According to r²SCAN+U, CuSnO3 in Cc has a highest magnetic moment on any atom of 0.71 μ_B, a magnetic polarization J of 0.00 T and a lowest energy among non-FM spin configurations, referenced to FM of -5 meV per magnetic atom. According to DFT (r2SCAN), beryllium silicon nitride in Cm has a shear modulus of 183 GPa and a modulus of elasticity of 434 GPa.